DFT results

* Ti4Pt3CoSi8 (space group No. 6): PET-OMat-S (machine-learned potential) bulk modulus K 135 GPa
* In3Ga5N8 (space group P3m1): PET-OMAD-S+D3(BJ) (machine-learned potential) bulk modulus K 162 GPa
* HfW3Mo2N6 (space group No. 12): SevenNet-0 (machine-learned potential) bulk modulus K 369 GPa
* NiRu (space group No. 123), in the NiFe lattice: PET-OMat-S (machine-learned potential) bulk modulus K 405 GPa
* Ti3WNi2Al6 (space group P2/m): PET-OMat-S (machine-learned potential) bulk modulus K 135 GPa
* MgZrS3 (space group P1): MACE-MPA-0 (machine-learned potential) bulk modulus K 19 GPa
* NbSiC2 (space group No. 156): PET-OMat-S (machine-learned potential) bulk modulus K 188 GPa
* Sc4InN5 (space group No. 12): SevenNet-l3i5+D3(BJ) (machine-learned potential) bulk modulus K 203 GPa
* TiWRu2 (space group No. 123): MACE-MPA-0 (machine-learned potential) bulk modulus K 279 GPa
* HfTiS2Se2 (space group No. 5): PBEsol bulk modulus K 13 GPa
* AsAlO3 (space group No. 160): SevenNet-l3i5+D3(BJ) (machine-learned potential) bulk modulus K 117 GPa
* Zn2SeTe (space group No. 160): PBEsol bulk modulus K 56 GPa
* Cd2SnGeO6 (space group No. 146), in the Zn2SnGeO6 lattice: SevenNet-l3i5+D3(BJ) (machine-learned potential) bulk modulus K 254 GPa
* Rb6ClBr5 (space group No. 12): SevenNet-l3i5 (machine-learned potential) bulk modulus K 14 GPa
* rubidium trifluoromethanolate (space group No. 14): SevenNet-l3i5 (machine-learned potential) bulk modulus K 13 GPa
* Ta2Al3C4 (space group P63/mmc): PET-OMAD-S (machine-learned potential) bulk modulus K 214 GPa
* Al (space group Fm-3m): PBEsol bulk modulus K 83 GPa [expt.: bulk modulus 75.2 GPa]
* AlIn5SbAs5 (space group Pm): MACE-MPA-0 (machine-learned potential) bulk modulus K 51 GPa
* NbTa3Si4 (space group No. 25): PET-OMAD-S (machine-learned potential) bulk modulus K 178 GPa
* In2GaNAs2 (space group No. 156): PET-OMat-S (machine-learned potential) bulk modulus K 63 GPa
* antiperovskite Sr3PbO (space group No. 221): WC bulk modulus K 47 GPa
* WZrS4 (space group No. 187): GFN1-xTB (tight binding) (remark: doubtful: it relaxed to a cell whose proportions differ from the given one's by over 8%) bulk modulus K 58 GPa
* Sc2Y3AlN6 (space group No. 10): SevenNet-l3i5 (machine-learned potential) bulk modulus K 169 GPa
* In2GaAlSb4 (space group P-42m): AM05 bulk modulus K 40 GPa